LaRhP in I41md, -1.6% uniaxial strain along [110]
functional: r2SCAN
remark: without LO-TO splitting
top zone-centre optical mode: 319 cm^-1

intermetallic Pd$_{2}$AgGa$_{2}$ in P$\bar{3}$m1, trigonal
functional: r²SCAN-L
E$_{form}$: -0.32 eV/atom